First-principles data

Crystal & Space group & System & Method & Result \\
\hline
Zn2Sn2PBiSb2 & C2 & - & PET-OMAD-S (machine-learned potential) & shear modulus (Hill average) 21.41 GPa; Young's modulus (Hill average) 55.88 GPa; highest zone-centre vibration of the computed cell 325.3 cm⁻¹; energy of mixing from Zn2Sn2PSb3 and Zn2Sn2PBi3 in the C2 structure -0.287 meV/atom; Poisson's ratio (Hill average) 0.305; longitudinal speed of sound in a polycrystal 3.542 km/s \\
triclinic PdNi2Ge2 & P1 & substitutional Au on the Pd site (12-fold site), 1 out of 6 & PET-OMat-S (machine-learned potential) & substitution energy 0.97 eV \\
tetragonal Sr3Ru4Sn4 & I-42m & neutral vacant Sn site, 33-atom simulation cell & HSE06 hybrid DFT & density of states within about 0.4 eV of the Fermi level 0.508 states/eV per atom \\
tetragonal Mg3Sc4Hf & P4/mmm & - & HSE06 hybrid DFT & density of states within about 0.2 eV of the Fermi level 0.585 states/eV per atom \\